Computed values

We ran r2SCAN on r2SCAN+rVV10 geometries on an O atom (in HO2; bonded to O, and to 2 In of the surface) of reacted H2O2 (split into HO2 (on In) and H (on O)) on clean bixbyite In2O3(111) surface (adsorption density 0.56 nm⁻²) (remark: other products may be lower; less sure, as electrons probably drifted into a level that the hole pulls down) and found that its Bader charge of O (with the core hole, counting its charge) is -0.33 e and its adsorbate's gain of Bader electrons with the core hole (which overstates the charge transfer) is 0.44.